DFT results

At the r2SCAN level, Y₂OTe₂ [P-6m2] shows a lattice constant a of 4.003 Å, a lattice constant c of 10.01 Å, a density of 5.366 g/cm³, a mean distance to the nearest neighbour of 2.732 Å, a shortest distance from Te to its first shell of neighbours of 3.012 Å and a longest distance from Te to its first shell of neighbours of 3.074 Å.